DFT (r2SCAN) predicts that a (110) film of RhPt2Ni2Al5 (around 8 Å in thickness, indices relative to the ordered structure's axes, outermost Pt exchanged for Ag) has a DOS within ~0.2 eV of EF of 0.423 states/eV per atom. DFT-PBEsol gives the (110) face of monoclinic Ba3Zn4Ge2 in C2/m, no. 12 (film 12.4 angstroms in thickness) a DOS within ~0.2 eV of EF of 0.685 states/eV per atom. DFT-PBEsol gives a neutral hafnium-site vacancy (site 2 of 2) in orthorhombic ordered Hf0.75Ti0.25C in Pmmm, no. 47 (32-site supercell, all Δμ = 0 relative to the elemental phases) a defect formation energy of 9.50 eV. hybrid DFT (HSE06) gives a substitutional nickel impurity at the platinum site in hexagonal LuPtAs in P63/mmc, no. 194 (1 of 12 replaced) a substitution energy E_sub of 0.62 eV. hybrid DFT (HSE06) predicts that a substitutional scandium impurity at the tungsten site in monoclinic WAs2 in C2/m, no. 12 (1 of 12 replaced) has a substitution energy E_sub of -2.23 eV. r²SCAN0 predicts that a neutral selenium interstitial in triclinic ZrSn3S7Se in P1, no. 1 (24 atoms/cell) has a computed widest gap in the density of states around EF of 1.317 eV and a computed energy gap between occupied and unoccupied states of 1.317 eV. rev-vdW-DF2 gives a substitutional cadmium impurity at the niobium site in δ′-NbN (1 of 18 replaced) a DOS within ~0.4 eV of EF of 0.280 states/eV per atom. vdW-DF2 gives the (11-20) surface of In3GaN4 in R-3m (6.4 Å film) (remark: doubtful: it includes the strain energy of another functional's geometry) an E_surf of 0.81 J/m2. r²SCAN+SOC predicts that the (010) face of orthorhombic Pd4BiAs3 in Imm2, no. 44 (film 12.0 angstroms in thickness) has a WF of 5.06 eV. vdW-DF-cx gives a sheet of ScPoBr in Pmmn (1 layer) a computed minimum vertical band gap of 0.432 eV. HSE12s predicts that the (10-10) surface of MnAl6Si2 in P-62m (17.7 Å film) has a DOS within ~0.2 eV of EF of 0.242 states/eV per atom. r²SCAN+SOC gives the (100) face of orthorhombic CsBi2F7 in Cmmm, no. 65 (film 3.6 angstroms in thickness) an electron affinity χ of 3.60 eV. PBEsol+SOC gives a (0001) film of MoRu2 (~13 Å thick, outermost Ru replaced by Ni) a DOS within ~0.2 eV of EF of 0.888 states/eV per atom. DFT-PBEsol predicts that the (010) face of orthorhombic LiAlSe2 in Pna21, no. 33 (film 12.4 angstroms in thickness) has an E_surf of 0.50 J/m2. DFT-PBEsol predicts that a substitutional hafnium impurity at the vanadium site in tetragonal Nb2VPt in P42/mmc, no. 131 (1 of 8 replaced) (remark: doubtful: the cells may be in different spin or electronic states, so their differences needn't come from the stated change) has a total spin moment per cell of 0.680 Bohr magnetons. HISS predicts that the (10-10) face of trigonal TaCrN in P31m, no. 157 (film 17.5 angstroms in thickness) has a computed bandgap of 0.00 eV. DFT-PBEsol gives tetragonal Ta2Ru3IrAl2 in P4mm, no. 99 a DOS within ~0.2 eV of EF of 0.500 states/eV per atom, a GH of 85.98 GPa, a Young's modulus E in the Hill approximation of 231.3 GPa, an elastic stiffness coefficient c11 of 318.2 GPa, an elastic stiffness coefficient c12 of 187.2 GPa and an elastic stiffness coefficient c13 of 230.6 GPa. r²SCAN+D3(BJ) gives TaW2MoSe8 in Cm an a-axis lattice constant of 26.52 Å, a unit cell dimension b of 3.340 Å, a c-axis lattice parameter of 5.784 Å and a conventional unit-cell parameter β of 102.6 °. PET-MAD-S 1.6+D3(BJ) (machine-learned potential) gives hexagonal ordered In0.5Ga0.5Se0.5Te0.5 in P63mc, no. 186 (remark: without LO-TO splitting) a highest-frequency Γ mode without LO–TO splitting of 257 1/cm. DFT (r2SCAN) gives a substitutional arsenic impurity at the tin site (next to 1 Ge, 1 Si and 2 Sn) in triclinic SnGe2Si4 in P1, no. 1 (1 of 4 replaced) an a-axis lattice constant of 3.967 Å, a unit cell dimension b of 6.887 Å, a c-axis lattice parameter of 11.97 Å, an avg. dopant–NN distance (4 neighbors) of 2.551 Å and a volumetric strain based on volume per atom of -1.512 %. r²SCAN+rVV10 predicts that Sc substituting for Zr in ZrTe5 in Cmcm (1 in 6) (remark: doubtful) has a substitution energy E_sub of 0.06 eV. PET-OMat-S+D3(BJ) (machine-learned potential) gives a sheet of monoclinic ordered W0.8Mo0.2S1.4Se0.6 in Cm, no. 8 (1L) a cleavage energy Ecl of 0.51 J/m2. PET-OMAD-S (machine-learned potential) gives the (11-20) face of rhombohedral CaLa2Ir in R-3m, no. 166 (film 6.2 angstroms in thickness) an E_surf of 0.78 J/m2. hybrid DFT (HSE06) gives triclinic Mo4W5Ir3Pt3Al9 in P1, no. 1 an atomic volume of 15.1 A^3/atom.